Within LDA, GaAl5As2P4 (space group Pm) (remark: doubtful: it includes the strain energy of another functional's geometry) is found to have a GaAl5As6–GaAl5P6 mixing energy (Pmm2 endmembers as reference) of 4.139 meV per atom.

Within r2SCAN, GaAl5AsP5 (space group Pmm2) (remark: doubtful: it includes the strain energy of another functional's geometry) is found to have a GaAl5As6–GaAl5P6 mixing energy (Pmm2 endmembers as reference) of 4.749 meV per atom.

Within PBE0, GaAl5As5P (space group Pm) (remark: doubtful: it includes the strain energy of another functional's geometry) is found to have a GaAl5As6–GaAl5P6 mixing energy (Pmm2 endmembers as reference) of 1.852 meV per atom.